HfCl4 on Mo(110) bearing a (2×1) half layer of O at threefold sites (molecularly adsorbed at 0.89 per nm²) was studied in r2SCAN+rVV10 (remark: at best metastable, as a reacted form is lower in r2SCAN+rVV10), where its net Bader charge of the adsorbate equals 0.05 e and its work function change upon adsorption equals 0.49 eV.
PH adsorbate on Mo5Si3(110), Si-terminated was studied in rev-vdW-DF2 (remark: some starts fell apart, so it may be short-lived), where its net Bader charge of the adsorbate equals -0.70 e, its change in work function due to adsorption of one adsorbate per 1.01 nm² equals -0.27 eV and its ω_max of the adsorbate (harmonic) equals 2282 1/cm.
CH4 on OH/H-terminated Si(100)-(2×1), one of each per dimer, with the OH groups all on one side of the dimer row (molecularly adsorbed at 0.85 per nm²) was studied in r2SCAN+rVV10, where its net Bader charge of the adsorbate equals 0.00 e and its vacuum level shift ΔE_vac due to adsorption equals -0.01 eV.
Within rev-vdW-DF2, CHCHCHC_ads on rhodium (211) is found to have a net Bader charge of the adsorbate of -0.51 e, a change in work function due to adsorption of one adsorbate per 1.07 nm² of -0.43 eV and an ω_max of the adsorbate (harmonic) of 3025 1/cm.
Within rev-vdW-DF2, CH3N(C)CH2C adsorbed on Ni(111) is found to have a net Bader charge of the adsorbate of -0.54 e, a change in work function due to adsorption of one adsorbate per 0.85 nm² of -1.34 eV and an ω_max of the adsorbate (harmonic) of 3042 1/cm.
Within rev-vdW-DF2, CoHCl_ads on cobalt (0001) is found to have a net Bader charge of the adsorbate of -0.42 e, a change in work function due to adsorption of one adsorbate per 0.85 nm² of -0.07 eV and an ω_max of the adsorbate (harmonic) of 1313 1/cm.
N2H4 adsorbed on Ru(0001) precovered with 1.9 (EtCp) per nm² (1.59 nm² cell) was studied in rev-vdW-DF2, where its net Bader charge of the adsorbate equals 0.14 e, its adsorption-induced work function change equals -0.44 eV and its ω_max of the adsorbate (harmonic) equals 3338 1/cm.
SiClOC(CH3)(CHC(CH3)(O)) on CoSi2(110), mixed Co/Si termination was studied in rev-vdW-DF2, where its net Bader charge of the adsorbate equals -1.28 e, its change in work function due to adsorption of one adsorbate per 1.21 nm² equals -0.29 eV and its ω_max of the adsorbate (harmonic) equals 3052 1/cm.
Hf(NH2)I on Hf/N-terminated HfN(100) was studied in rev-vdW-DF2 (remark: the program warned about an electronic state), where its net Bader charge of the adsorbate equals -0.27 e, its change in work function due to adsorption of one adsorbate per 1.03 nm² equals 0.23 eV and its ω_max of the adsorbate (harmonic) equals 3394 1/cm.
CH2NC on Al/Co-terminated CoAl(110) was studied in rev-vdW-DF2, where its net Bader charge of the adsorbate equals -0.64 e, its change in work function due to adsorption of one adsorbate per 0.91 nm² equals -0.62 eV and its ω_max of the adsorbate (harmonic) equals 3089 1/cm.
Within r2SCAN+rVV10, WF6/a-SiO2 (4.1 F nm⁻²) (molecularly adsorbed at 0.69 per nm²) (remark: one small patch, and a learned potential made the glass; the surface is metastable, as it has a lower form) is found to have a net Bader charge of the adsorbate of -0.02 e and a vacuum level shift ΔE_vac due to adsorption of -0.07 eV.
Within rev-vdW-DF2, RhH(PF3)2/RhSi(011) (MnP-type, Si-terminated, axes b < a < c) is found to have a net Bader charge of the adsorbate of -0.80 e, a change in work function due to adsorption of one adsorbate per 1.58 nm² of 0.33 eV and an ω_max of the adsorbate (harmonic) of 1424 1/cm.
Within r2SCAN+rVV10, atomic F adsorbed on a free monolayer of MoS2, with one top S in 16 missing (adsorbate loading of 0.72 per nm²) is found to have a net Bader charge of the adsorbate of -0.72 e, a vacuum level shift ΔE_vac due to adsorption of 0.03 eV and an absolute net spin population of the adsorbate from Hirshfeld analysis of 0.06 Bohr magnetons.
Within r2SCAN+rVV10, SiH3(NMe2) adsorbed on hydroxylated β-Ga2O3(010), with 5.8 terminal OH and 5.8 bridging OH per nm² (coverage 0.73 per nm², intact) is found to have a net Bader charge of the adsorbate of 0.07 e and a vacuum level shift ΔE_vac due to adsorption of -0.37 eV.
SiH2OC(CH3)(CHC(CH3)(O)) adsorbed on the Cu (111) facet was studied in rev-vdW-DF2, where its net Bader charge of the adsorbate equals -0.18 e, its change in work function due to adsorption of one adsorbate per 0.9 nm² equals -0.89 eV and its ω_max of the adsorbate (harmonic) equals 3074 1/cm.
the SiH adsorbate on a Si/Ti-terminated (131) slab of C54-type TiSi2 (bulk axes a < b < c) was studied in rev-vdW-DF2, where its net Bader charge of the adsorbate equals -0.31 e, its change in work function due to adsorption of one adsorbate per 1.11 nm² equals 0.24 eV and its ω_max of the adsorbate (harmonic) equals 1429 1/cm.